DFT results

r2SCAN+rVV10//rev-vdW-DF2 run on H₂(a) → 2 H(a) step on an Al₃Ta(110) slab with Al termination (remark: the same calculation in rev-vdW-DF2 missed its lab check) finished: barrier height from the adsorbed reactant to the transition state = 1.01 eV, energy of the activated complex relative to the reactant in the gas phase = 0.95 eV
rev-vdW-DF2 run on SiH₂F₂(ads) → SiHF₂(ads) + H(ads) on Si-terminated NiSi₂(111) (remark: this method missed its lab check) finished: barrier height from the adsorbed reactant to the transition state = 0.58 eV, energy of the activated complex relative to the reactant in the gas phase = 0.36 eV
RPBE//rev-vdW-DF2 run on Ta(NH₂)Br₂* → Ta(HBr)(NH)Br* on the N-terminated ε-TaN(10-11) surface (remark: only an estimate, as no saddle converged) finished: barrier height from the adsorbed reactant to the transition state = 1.56 eV
RPBE//rev-vdW-DF2 run on TiI₃* dissociation to TiI₂* + I* on the TiN(100) surface exposing both N and Ti (remark: the saddle has no imaginary mode on a rigid slab) finished: barrier height from the adsorbed reactant to the transition state = 0.54 eV
r2SCAN+rVV10//rev-vdW-DF2 run on scission of surface-bound CH₃NH into surface-bound CH₃ and NH on Ni(111) (remark: the same calculation in rev-vdW-DF2 missed its lab check) finished: barrier height from the adsorbed reactant to the transition state = 1.26 eV
r2SCAN+rVV10//rev-vdW-DF2 run on the reaction Al(Me-amd)(C2H5)2* → Al(C2H5)2* + Me-amd* on Al/Ir-terminated IrAl(110), Me-amd: N,N'-dimethylacetamidinate (remark: the same calculation in rev-vdW-DF2 missed its lab check) finished: barrier height from the adsorbed reactant to the transition state = 0.19 eV, energy of the activated complex relative to the reactant in the gas phase = -2.25 eV
r2SCAN+rVV10//rev-vdW-DF2 run on SiF₂I₂* ⟶ SiF₂I* + I* at the Si-terminated (011) facet of PtSi (lattice constants b < a < c) (remark: the same calculation in rev-vdW-DF2 missed its lab check; the barrier may be too low, as DFT didn't follow the whole path) finished: barrier height from the adsorbed reactant to the transition state = 0.30 eV, energy of the activated complex relative to the reactant in the gas phase = -0.25 eV
r2SCAN+rVV10//rev-vdW-DF2 run on reaction Ru(C2H5)Cp(CO)2* → RuCp(CO)2* + C2H5* on Ru(10-15) (remark: the same calculation in rev-vdW-DF2 missed its lab check) finished: barrier height from the adsorbed reactant to the transition state = 1.11 eV, energy of the activated complex relative to the reactant in the gas phase = -2.91 eV
RPBE//rev-vdW-DF2 run on surface reaction Si₃H₈(ads) → SiH₃SiH₂SiH₂(ads) + H(ads) on C49-TiSi₂(021) with Si termination (lattice parameters a < c < b) (remark: an adsorbate has partly split; the barrier may be too low, as DFT didn't follow the whole path; the reactant is unbound in this method, so this means little) finished: barrier height from the adsorbed reactant to the transition state = 0.22 eV
r2SCAN+rVV10//rev-vdW-DF2 run on the reaction HCOOH* → CHOH* + O* on Rh(111) precovered with 9.9 CO per nm², 1.01 nm² cell (remark: the same calculation in rev-vdW-DF2 missed its lab check on clean surfaces' barriers; the barrier may be too high, as the path starts above the reactants' lowest state; the slab's lower magnetic state isn't used) finished: barrier height from the adsorbed reactant to the transition state = 2.02 eV, ETS − E(separately adsorbed products) = 1.10 eV, energy of the activated complex relative to the reactant in the gas phase = 0.84 eV
rev-vdW-DF2 run on the reaction Al(CH3)I* → AlI* + CH3* on Al/Sc-terminated Al3Sc(111) (remark: this method missed its lab check) finished: barrier height from the adsorbed reactant to the transition state = 1.18 eV
RPBE//rev-vdW-DF2 run on reaction cyclo[CCHCHCHCH]* → cyclo[CCCHCHCH]* + H* on Mo/Si-terminated tetragonal MoSi2(110) finished: barrier height from the adsorbed reactant to the transition state = 0.48 eV